We ran r²SCAN on Sc3GaAl2N6 (P-3m1) and found that its lowest zone-center optical phonon frequency (negative if imaginary) is 99.58 cm-1, its lattice thermal conductivity (κ_xx + κ_yy + κ_zz)/3 at 300 K is 11.36 W/mK, its phonon thermal conductivity perpendicular to the c-axis at 300 K is 12.91 W/mK, its κ_ph ∥ c at 300 K is 8.259 W/mK and its directionally averaged lattice thermal conductivity at 300 K without isotope scattering is 11.40 W/mK. When inverse perovskite Ti3InN is calculated with HSEsol, the calculated band gap E_g is 0.0 eV. We ran HSE on SrMg3SnN4 (Cm) and found that its calculated band gap E_g is 2.0 eV. We ran r²SCAN on Cs3RbAu2P2 (Pm) (+1.5% biaxial strain in the (001) plane) and found that its cell volume per atom is 35 Å³/atom. We ran TASK on BaMgSiSn2 (I-4m2) (on the lattice of BaMgGaSn2) and found that its D(E) averaged from about 0.2 eV below to about 0.2 eV above E_F is 0.215 states/eV per atom. When Mg2Zn3STe4 (R3m, No. 160) ((11-20) plane strained biaxially by +1.5%, remaining dimensions unchanged) is calculated with r²SCAN, the lowest zone-center optical phonon frequency (negative if imaginary) is 30.83 cm-1, the average high-frequency dielectric constant is 6.372 and the directionally averaged long-wavelength refractive index is 2.524. When YAuTe2 (R-3m) is calculated with HSE (remark: without LO-TO splitting), the top zone-centre optical mode is 208 cm-1. When In2SSe2 (Cm) is calculated with DFT-LDA, the cell volume per atom is 26 Å³/atom.